DFT results

Task: estimate the DFT-r2SCAN result for a (100)-oriented surface of BaPd4Sb4 (barium palladium antimonide) (I4/m, #87).
Answer: specific surface energy 0.5 J m⁻²

Q: What does DFT-r2SCAN give for a (211)-oriented surface of BLiTe2 (I-42d, #122)?
A: The specific surface energy is 0.3 J m⁻².

Q: What does DFT-r2SCAN give for a (001)-oriented surface of Tb2Fe17C (terbium iron carbide) (C2/m, #12)?
A: The specific surface energy is 1.9 J m⁻².